Calculated properties

| Compound | Space group | Case | Theory | Remark | Result |
|---|---|---|---|---|---|
| o-HfO2 (Pca2₁, polar) with 3.12% of O sites vacant and uncompensated | - | mechanically free Hf32O62 cell, single-domain switching by way of Pbcm, oxygen traversing the cation layers | r2SCAN+rVV10 | not checked against measurements | ferroelectric switching energy barrier 146.4 meV per formula unit; total energy change on polarization reversal with the dopant configuration frozen 0.0 meV per formula unit; Psp (half the switching charge along c) 66.9 μC cm⁻² |
| pseudomorphic GaP layer on the Si(001) substrate | - | Ga atom (bonded to 2 Si at 2.36 Å and 2 P at 2.41 Å; at the interface) in a stack | PBEsol ΔSCF on HSE06 geometries | atoms' shifts narrowly missed their lab check; one small model of the interface | Ga 2p core-level shift with respect to the mean binding energy in the GaP interior -0.63 eV; Ga 2p XPS shift (initial-state part, referenced to the average peak position inside the GaP) -0.45 eV; final-state term of ΔEB(Ga 2p) relative to the mean line in the GaP interior -0.18 eV |
| the gas-phase dissociation MnBr(CO)3⁺ → Mn(CO)3⁺ + Br | - | - | ωB97M-V//ωB97X-D3(BJ) | not checked against measurements; far from the other functionals | reaction energy for dissociation at 0 K 3.03 eV |
| β-Si3N4 (0001) surface without adsorbates | - | surface Si atom (bonded to 3 N, and to O of the adsorbate; 0.2 Å below the adsorbate-free surface's top heavy atom) beside intact adsorbed O2, adsorption density 0.67 nm⁻² | HSE06 ΔSCF on r2SCAN+rVV10 geometries | its lab check passed, but had no case like this; the surface is metastable, as it has a lower form; at best metastable, as a reacted form is lower | Si 2p3/2 BE (vs. E_vac of the adsorbate-free surface, one-point calibration to experiment) 106.56 eV; Si 2p3/2 core-level shift with respect to the substrate line -0.25 eV |
| a-SiCN:H with 21 at.% H (modeled as Si46N32C26H28) | - | reaction Si-C + HF → Si-F + H-C of one molecule with one Si-C bond, cleavage of one 2.03 Å bond chosen for a low-lying transition state, between an attacked Si bonded to 2 N and 2 C and a leaving C bonded to 4 Si at 112°, 121° and 131° to the cleaved bond | r2SCAN+rVV10 | this method missed its lab check on reaction energies; the glass is a bond-switching model; this glass's gap and easiest reactions may be those of defects | ΔG of reaction at 25 °C, 1 bar per gas -1.13 eV; ΔG of reaction at 400 °C, 1 bar per gas -0.51 eV; ΔG of reaction at 900 °C, 1 bar per gas 0.29 eV |
| a-SiO2 with a surface OH coverage of 4.1 per nm² | - | reaction MoF6 → MoF5* + F* at a full inhibitor layer of (dimethylamino)trimethylsilane (bound by SiMe3(NMe2) + H* → SiC3H9* + C2H7N; 2.8 per nm²), less one molecule per cell,, surface cell area 1.45 nm², p = 10 Pa | transition-state theory on rev-vdW-DF2//r2SCAN+rVV10 | not checked against measurements; an unconfirmed saddle; one patch of a glass that a learned potential made; the product can fall back, so it assumes a further step that takes 1 s; the slab has a lower form; with estimated vibrations | log10 of the net rate per site in s⁻¹ at 250 °C, ignoring competing reactions -8.9; log10 of the net rate per site in s⁻¹ at 400 °C, ignoring competing reactions -9.9; log10 of the net rate per site in s⁻¹ at 550 °C, ignoring competing reactions -10.5 |
| Ni3Si | Pm-3m | - | optB88-vdW//rev-vdW-DF2 | - | enthalpy of formation at 298 K (harmonic approximation) -0.387 eV/atom |
| half-reaction [MoO2(OH)(H2O)3]⁺(aq) + H⁺(aq) + e⁻ → [MoO(OH)2(H2O)3]⁺(aq) | - | - | LC-ωPBE-D3(BJ)/SMD//B3LYP-D4 with no outer waters | the same calculation in ωB97M-V/SMD missed its lab check; the method's mean absolute error on like measurements is 0.44 V | E° vs SHE 0.47 V |